First-principles data

Calculations on a (10-10) slab of IrCo4Pt intermetallic (space group #164) (t_film = 11.3 Å) with HSE06 hybrid DFT yield a DOS near EF (about ±0.2 eV) of 0.360 states/eV per atom, a spin polarisation of the electronic states near the Fermi level of -22.52 % and a largest atomic spin magnetic moment of 2.392 μ_B.
With HSE06+D3, we obtain for a two-dimensional structure of HfTiS2Se2 (space group #12) (layer count 4) a CBM depth below vacuum of 5.3 eV.
With r2SCAN+rVV10, we obtain for neutral Sb_Te (site 1 of 3) in a sheet of ordered Sb2Se0.5Te2.5 (20-atom supercell) (remark: doubtful) a workfunction of 5.1 eV.
Calculations on P_Se (next to 3 Zr) in ZrPtSe2Te2 (space group #156) (1 out of 8) with HSE06+D3(BJ) yield a DOS near EF (about ±0.4 eV) of 0.149 states/eV per atom.